First-principles data

Q: What does DFT-PBE give for a (001) film of Sr2FeO4 (about 12 Å thick (on the ordered crystal's own axes), with Pb for the outermost Sr)?
A: The calculated band-gap energy is 0.00 eV.

Q: What does GW (G₀W₀@PBEsol) give for β-quartz silica?
A: The calculated band-gap energy is 8.71 eV.
As measured, SiO2 (amorphous, fused silica) has a band gap of 9.0 eV (298 K).